DFT results

Formula	Space group	System	Theory	Remark	Result
Hf2CN	R-3m	-	PBE	-	density of states within about 0.4 eV of the Fermi level 0.217 states/eV per atom
RuCuAl4	I422	Ni substitutional on Cu, sublattice concentration 1/4	LDA	-	density of states within about 0.4 eV of the Fermi level 0.498 states/eV per atom
Ti2TaNbSi8	Pm	-	PBEsol	-	density of states within about 0.4 eV of the Fermi level 0.402 states/eV per atom; energy of mixing from TiNbSi4 and TiTaSi4 in the P21/m structure -0.440 meV/atom
Pd4Al3Ge	R3	Ga substitutional on Ge, sublattice concentration 1/4	PBEsol	doubtful	density of states within about 0.4 eV of the Fermi level 0.172 states/eV per atom
Ba2TaSnO6	P4/mmm	K substitutional on Ba, doped with 25% potassium	SCAN	-	density of states within about 0.4 eV of the Fermi level 0.078 states/eV per atom
cubic perovskite SrCrO3	Pm-3m	neutral Cr vacancy, 40-atom cell	PBE	doubtful	density of states within about 0.4 eV of the Fermi level 0.414 states/eV per atom; spin polarisation near the Fermi level 15.63 %
Hf5Ga3	P6_3/mcm	neutral Hf vacancy defect (8-fold site), 32-atom supercell	MS2	doubtful: the average over energy may be far from the value at the Fermi level itself, and can even change the other way	density of states within about 0.4 eV of the Fermi level 0.763 states/eV per atom
TaSiC2	P3m1	Nb substitutional on Ta, sublattice concentration 1/9	PBE	-	density of states within about 0.4 eV of the Fermi level 0.413 states/eV per atom